{"formula": "LaTaO4", "sg": "Cmc21", "xc": "optPBE-vdW", "remark": "doubtful: it includes the strain energy of another functional's geometry", "E_form [eV/atom]": -3.5}
{"formula": "Cu4 Rh3 Ta3", "sg": "P3m1", "xc": "LDA", "remark": "doubtful: it includes the strain energy of another functional's geometry", "E_form [eV/atom]": 0.2}